Relaxed structures from a DFT study of the reaction Si2H6(g) → SiH3* + SiH3* (dissociative adsorption) at two neighbouring top atoms (bare C and bare C) on otherwise H-covered 4H-SiC(000-1)

They can include metastable forms and reference structures, such as a clean host or a free molecule. Learned potentials proposed many of the starting structures, and made any amorphous part.

A slab (C48H28Si50, net moment 2 μB), relaxed in r2SCAN+rVV10 with the first 36 atoms held:
126
Lattice="10.6518 0 0 -5.3259 9.2247 0 0 0 27.5" pbc="T T F"
H 3.551 0 6
H 8.877 0 6
H 0.888 1.538 6
H 6.213 1.538 6
H -1.775 3.075 6
H 3.551 3.075 6
H 0.888 4.612 6
H 6.213 4.612 6
H -1.775 6.15 6
H 3.551 6.15 6
H -4.438 7.687 6
H 0.888 7.687 6
Si 3.551 0 7.49
Si 8.877 0 7.49
Si 0.888 1.538 7.49
Si 6.213 1.538 7.49
Si -1.775 3.075 7.49
Si 3.551 3.075 7.49
Si 0.888 4.612 7.49
Si 6.213 4.612 7.49
Si -1.775 6.15 7.49
Si 3.551 6.15 7.49
Si -4.438 7.687 7.49
Si 0.888 7.687 7.49
C 0 0 8.117
C 5.326 0 8.117
C 2.663 1.538 8.117
C 7.989 1.538 8.117
C 0 3.075 8.117
C 5.326 3.075 8.117
C -2.663 4.612 8.117
C 2.663 4.612 8.117
C 0 6.15 8.117
C 5.326 6.15 8.117
C -2.663 7.687 8.117
C 2.663 7.687 8.117
Si 0 -0.001 10.007
Si 5.325 0 10.008
Si 2.664 1.538 10.009
Si 7.99 1.538 10.007
Si 0 3.076 10.007
Si 5.325 3.075 10.008
Si -2.663 4.612 10.007
Si 2.663 4.612 10.008
Si 5.326 6.149 10.007
Si 0 6.15 10.007
Si -2.663 7.687 10.008
Si 2.663 7.688 10.007
C 3.55 -0.001 10.644
C 8.877 0 10.642
C 0.887 1.537 10.64
C 6.215 1.537 10.639
C -1.775 3.075 10.642
C 3.55 3.076 10.644
C 0.887 4.613 10.641
C 6.214 4.612 10.641
C -1.776 6.149 10.641
C 3.55 6.15 10.641
C 0.888 7.687 10.641
C 6.213 7.686 10.641
Si 8.877 0 12.526
Si 0.882 1.538 12.523
Si 6.221 1.537 12.522
Si -1.775 3.075 12.526
Si 3.55 3.079 12.533
Si 0.885 4.615 12.525
Si 6.217 4.614 12.525
Si -1.776 6.146 12.524
Si 3.55 6.153 12.524
Si 0.891 7.686 12.525
Si 6.21 7.685 12.525
Si -1.776 9.221 12.532
C 1.767 0 13.148
C 4.447 1.537 13.137
C 1.767 3.075 13.148
C 4.442 4.621 13.149
C -0.883 7.679 13.148
C 9.761 1.538 13.156
C 7.102 3.076 13.156
C -0.889 4.612 13.156
C 1.777 6.149 13.156
C -3.549 6.151 13.156
C 4.437 7.688 13.157
C 1.776 9.224 13.156
Si 9.76 1.538 15.047
Si 7.102 3.077 15.048
Si -0.889 4.612 15.048
Si 1.778 6.147 15.048
Si -3.549 6.153 15.047
Si 4.437 7.688 15.048
Si 1.777 9.223 15.048
Si 1.761 0.001 15.053
Si 4.454 1.538 15.056
Si 1.761 3.074 15.053
Si 4.446 4.625 15.054
Si -0.88 7.674 15.053
C 3.55 3.076 15.491
C -1.776 9.223 15.488
C 8.876 0 15.644
C 6.223 1.537 15.65
C -1.776 3.075 15.644
C 0.884 4.615 15.645
C 6.219 4.615 15.646
C -1.776 6.147 15.649
C 3.55 6.153 15.649
C 0.893 7.685 15.646
C 6.21 7.685 15.646
C 0.88 1.538 15.651
H 8.876 0 16.745
H 6.229 1.538 16.749
H -1.776 3.075 16.745
H 0.881 4.618 16.745
H 6.223 4.618 16.746
H -1.777 6.145 16.749
H 3.549 6.154 16.75
H 0.897 7.682 16.746
H 6.207 7.681 16.746
H 0.873 1.538 16.75
H 4.723 3.335 18.241
H 2.297 3.316 18.285
H -2.992 9.076 18.268
H -0.567 9.091 18.278
Si 3.54 0.419 18.921
Si 3.527 2.77 18.913
H 3.547 3.228 20.33
H -1.79 9.193 20.34

A slab (C48H28Si50), relaxed in r2SCAN+rVV10 with the first 36 atoms held:
126
Lattice="10.6518 0 0 -5.3259 9.2247 0 0 0 27.5" pbc="T T F"
H 3.551 0 6
H 8.877 0 6
H 0.888 1.538 6
H 6.213 1.538 6
H -1.775 3.075 6
H 3.551 3.075 6
H 0.888 4.612 6
H 6.213 4.612 6
H -1.775 6.15 6
H 3.551 6.15 6
H -4.438 7.687 6
H 0.888 7.687 6
Si 3.551 0 7.49
Si 8.877 0 7.49
Si 0.888 1.538 7.49
Si 6.213 1.538 7.49
Si -1.775 3.075 7.49
Si 3.551 3.075 7.49
Si 0.888 4.612 7.49
Si 6.213 4.612 7.49
Si -1.775 6.15 7.49
Si 3.551 6.15 7.49
Si -4.438 7.687 7.49
Si 0.888 7.687 7.49
C 0 0 8.117
C 5.326 0 8.117
C 2.663 1.538 8.117
C 7.989 1.538 8.117
C 0 3.075 8.117
C 5.326 3.075 8.117
C -2.663 4.612 8.117
C 2.663 4.612 8.117
C 0 6.15 8.117
C 5.326 6.15 8.117
C -2.663 7.687 8.117
C 2.663 7.687 8.117
Si 0 0.001 10.007
Si 5.325 0 10.009
Si 2.664 1.537 10.009
Si 7.986 1.537 10.008
Si 0 3.074 10.007
Si 5.325 3.074 10.009
Si -2.663 4.612 10.006
Si 2.664 4.611 10.008
Si 0.001 6.149 10.006
Si 5.327 6.151 10.006
Si -2.662 7.689 10.008
Si 2.663 7.687 10.006
C 3.551 0.002 10.648
C 8.875 0.001 10.638
C 0.889 1.537 10.645
C 6.209 1.537 10.648
C 3.552 3.073 10.647
C 8.875 3.074 10.637
C 0.889 4.61 10.639
C 6.213 4.612 10.639
C 3.551 6.149 10.639
C -1.775 6.151 10.638
C -4.437 7.69 10.639
C 0.887 7.687 10.64
Si 3.551 0.003 12.536
Si 8.876 0.002 12.519
Si 0.89 1.537 12.53
Si 6.209 1.538 12.535
Si 3.551 3.072 12.534
Si 8.876 3.073 12.519
Si 0.889 4.612 12.521
Si 6.213 4.611 12.521
Si -1.776 6.149 12.52
Si 3.55 6.15 12.521
Si -4.436 7.689 12.521
Si 0.888 7.688 12.522
C -0.888 1.538 13.149
C -0.887 4.61 13.14
C 1.775 6.15 13.147
C 7.099 6.15 13.143
C 4.439 7.691 13.14
C 7.102 0 13.153
C 4.433 1.538 13.19
C 1.777 3.076 13.162
C 7.102 3.075 13.152
C 4.438 4.611 13.154
C -0.887 7.688 13.154
C -3.547 9.223 13.166
Si 7.103 0 15.043
Si -0.887 1.537 15.04
Si 7.102 3.075 15.043
Si -0.889 4.608 15.025
Si 4.44 4.619 15.042
Si 7.099 6.146 15.03
Si 1.776 6.152 15.035
Si -0.886 7.679 15.042
Si 4.44 7.692 15.025
Si 4.433 1.538 15.098
Si 1.774 3.078 15.055
Si -3.548 9.219 15.061
C 8.879 0 15.635
C 0.889 1.536 15.64
C 6.219 1.538 15.65
C -1.773 3.074 15.634
C 0.882 4.617 15.633
C 6.214 4.613 15.634
C -1.779 6.138 15.615
C 3.553 6.163 15.618
C 0.889 7.687 15.636
C 6.211 7.68 15.634
C 3.545 3.092 15.72
C -1.776 9.207 15.717
H 0.869 1.535 16.74
H 6.257 1.542 16.749
H -1.767 3.081 16.735
H 0.856 4.633 16.733
H 6.227 4.623 16.734
H -1.779 6.106 16.712
H 3.558 6.196 16.714
H 0.902 7.673 16.736
H 6.189 7.665 16.734
H 3.56 9.218 16.735
Si 3.493 3.293 17.577
Si -1.74 9.013 17.578
H 3.01 4.64 17.978
H -1.275 7.662 17.994
H 4.536 0.726 18.226
H 2.55 2.347 18.223
H 4.829 3.13 18.207
H -3.077 9.191 18.202
